DFT results

Q: What does ωB97M-V without VV10//ωB97X-D3(BJ) give for gaseous Me2NNH2 (name: 1,1-dimethylhydrazine)?
A: The dipole moment is 1.59 D and the mean static electronic polarizability is 7.16 Å³.

Task: estimate the HSE06 ΔSCF on r2SCAN+rVV10 geometries result for an F atom (bonded to W; one of 4 alike) of intact adsorbed WF6 on bare monoclinic-phase HfO2 (-111) substrate (coverage 0.76 per nm²) (remark: not checked against measurements; at best metastable, as a reacted form is lower).
Answer: core-level F 1s binding-energy shift (relative to F bonded to W in gaseous WF6) -3.03 eV

Task: estimate the harmonic transition-state theory on r2SCAN+rVV10//rev-vdW-DF2 result for the reaction Ti(NH)I4* → TiI4* + NH* on N/Ti-terminated TiN(100) (remark: the same calculation in rev-vdW-DF2 missed its lab check on barriers; an adsorbed state has a lower form, perhaps behind a barrier; the saddle has no imaginary mode on a rigid slab; a lower minimum than the products' lies just after the saddle).
Answer: log10 of the backward rate constant in s⁻¹ (300 °C, per site at unit coverages) 9.8

Task: estimate the r2SCAN+rVV10 result for the reaction O-H* + Ru(EtCp)2 → O-Ru(EtCp)* + EtCpH (Ru(EtCp)2 = bis(ethylcyclopentadienyl)ruthenium) at a full inhibitor layer of (diethylamino)trimethylsilane (bound by SiMe3(NEt2) + H* → SiC3H9* + C4H11N; 2.8 per nm²), less one molecule per cell, on amorphous SiO2 with 4.1 OH per nm² (1.45 nm² cell) (remark: one patch of a glass that a learned potential made; the slab has a lower form).
Answer: Bader charge of the reacting O atom at the transition state -1.44 e, Bader charge of the reacting H atom at the transition state 0.43 e, Bader charge of the reacting Ru atom at the transition state 0.81 e and Bader charge of the reacting C atom at the transition state -0.18 e